DFT results

shorted metal-ferroelectric-metal structure of Pca2_1 ZrO2(001) with N-terminated MoN(0001) as top and bottom electrodes, 8 cation planes thick, NiAs-type MoN strained to fit the film, abrupt single-domain model, polarization counted from cubic fluorite, at the interface that the polarization points toward / r²SCAN+rVV10 (remark: not checked against measurements; the electrode is strained by up to 7.6%; an electrode reconstructed; the film reconstructed here) / areal density of contacts between oxygen in the film and nitrogen in the electrode: 3.8 per nm² / minimum d(O–N) across the interface (film O, electrode N): 1.42 Å / mean contact distance d(O_film–N_electrode): 1.42 Å / areal density of contacts between zirconium in the film and nitrogen in the electrode: 22.5 per nm² / minimum d(Zr–N) across the interface (film Zr, electrode N): 2.16 Å / mean contact distance d(Zr_film–N_electrode): 2.44 Å